RPBE//r²SCAN+rVV10 run on chlorine-covered silicon (001)-2×1 surface containing rebonded SB steps, reaction GeH4(g) + Cl* → H* + GeH3Cl(g) (exchange with a surface group; the two bonds swap partners) at a surface Si atom that is rebonded to a step, 4.73 nm² simulation cell (remark: not checked against measurements) finished: activation energy with respect to the adsorbed reactant = 1.87 eV, saddle-point energy relative to the separated reactants = 2.13 eV, reverse activation energy from the adsorbed products = 1.27 eV, maximum uphill energy along the full pathway through desorption, from any state to any later one = 2.13 eV
rev-vdW-DF2//r²SCAN+rVV10 run on amorphous Si3N4 with 4.3 NH2 and 4.3 NH per nm², carrying the product of N-H* + Ru(C6H6)(chd) → N-Ru(C6H6)(chd·H)*, reaction Ru(C6H6)(chd·H)* + H2 → RuH(C6H6)(chd·H)* + H* (with that H on an atom that held the fragment), 1.16 nm² periodic slab model (remark: not checked against measurements; a lower path may exist; its edge-sharing tetrahedra may be unusually reactive; one patch of a glass that a learned potential made; the precursor's own reaction is doubtful; the slab has a lower form) finished: energy barrier with respect to the adsorbed state = 0.49 eV, ETS − E(separated reactants) = 0.35 eV, largest on-path barrier, referenced to a local minimum along the path = 0.76 eV
ωB97M-V//r²SCAN+rVV10 run on amorphous SiO2 surface with 4.1 F atoms per nm², reaction F* + HfCp(NMe2)3 → NMe2* + Hf(C5H5)F(NMe2)2 (HfCp(NMe2)3 = (cyclopentadienyl)tris(dimethylamido)hafnium), 1.45 nm² periodic slab model (remark: r2SCAN+rVV10 missed its lab check on barriers; a higher saddle may lie on the way; a lower path may exist; one patch of a glass that a learned potential made; the slab has a lower form) finished: energy barrier with respect to the adsorbed state = -0.01 eV, ETS − E(separated reactants) = -1.05 eV, largest on-path barrier, referenced to a local minimum along the path = 0.17 eV
r²SCAN+rVV10 run on Si0.5Ge0.5(100)-(2×1), with one H on each dimer atom, etch step (*Ge)(*GeH)(*Si)SiH + Cl2(g) → (*Ge)(*Si)SiHCl + *GeHCl (Cl2 breaking the Si-Ge dimer bond), one Si at the site coordinated before the step to H at 1.49 Å, Si at 2.36 Å and Ge at 2.40 and 2.45 Å, 1.22 nm² simulation cell (remark: this method missed its lab check on barriers; a lower path may exist; one random arrangement of the alloy) finished: reaction barrier with respect to the adsorbed reactant = 0.29 eV, transition-state energy vs. reactants at infinite separation = 0.03 eV, activation barrier in the reverse direction = 3.31 eV, max_(i<j) (Ej − Ei) along the reaction path = 0.29 eV